[rSCAN] corundum V2O3 in R-3c (remark: doubtful): D(E) averaged from about 0.2 eV below to about 0.2 eV above EF = 0.504 states/eV per atom, spin polarization near the Fermi level = 36.74 %
[PBE+U] CrLiO4Pt2 in #129: lattice parameter a = 6.912 Å, c = 4.283 Å